According to r2SCAN+rVV10, CoSn$_{17}$Se$_{35}$F (Cm) has a magnetic moment of 0.00 μB/atom. According to our DFT code (PBEsol), SiO2: α-quartz with 2 F and 2 H added, and 1 O removed, in charge state +2, structure 66652e has an energy from the start of -0.31 eV. According to r2SCAN, a (112)-oriented surface of Pd$_{2}$CuAg$_{5}$ (P4/mmm) (remark: on (112), with the saddle 0.04 eV below the gas) has a barrier to splitting gaseous H2 in r2SCAN of 0.00 eV. According to r2SCAN, La$_{2}$Rh$_{2}$In (P4/mbm) has a volume of 23.4 Å³/atom. At the VASP (PBEsol with hybrid band edges) level, CuScO$_{2}$ doped to 10^20.7 cm⁻³ with magnesium and prepared at a growth temperature of 1100 °C, a copper share of 1 and an anion share of 0.5 shows an acceptor level of 0.256 eV. According to our DFT code (r2SCAN), GaSb:Be ([Be] = 10^18.85 cm⁻³, growth temperature 550 °C, anion share 0.5) (remark: an upper limit) has a log10 of the compensating charge per cm³ of 12. According to HSE (32% exact exchange), the C point defect in the Al$_{22}$Ga$_{22}$B$_{4}$N$_{48}$ host has an energy over the unstrained binaries of 162 meV per cation. At the r2SCAN+rVV10 level, AgBiCr$_{2}$O$_{8}$ (I$\bar{4}$) shows a density of 6.20 g/cm³, an energy above competing phases of -40 meV/atom and a cohesive energy of 4.58 eV/atom. At the r2SCAN level, SnClF (P4/nmm) shows a density of 4.86 g/cm³ and a cohesive energy of 3.56 eV/atom. According to r2SCAN, TlZn26S26F (P1) has a magnetic moment of 0.00 μB/atom. According to r2SCAN, Rb$_{2}$ScInO$_{4}$ (P$\bar{3}$m1) has a volume of 15.1 Å³/atom. According to r2SCAN, UAl3Si (P2/m) has a volume of 18.3 Å³/atom. According to HSE06, Ag$_{3}$InF$_{6}$ (P2$_{1}$/c) has a computed least direct gap of 2.73 eV. According to our DFT code (PBE) with saddles, Cu–0.12% Zr with a grain size of 200 nm and Σ5(100) twist grain boundaries has a solute left in the grains of 0.084 at%, a segregation energy of -0.913 eV and a log10 of the lifetime in hours of 4.22. At the r2SCAN level, CaLaH5 (P4/mmm) shows a density of 3.73 g/cm³ and a cohesive energy of 3.21 eV/atom. At the r2SCAN+rVV10 level, La$_{2}$OsGe$_{2}$ (Cmcm) shows a magnetic moment of 0.00 μB/atom.